Formula & Space group & Theory & Shear modulus [GPa] & Young's modulus [GPa] \\
\hline
Al6C3N2 & R-3m, no. 166 & r2SCAN meta-GGA & 119 & 292 \\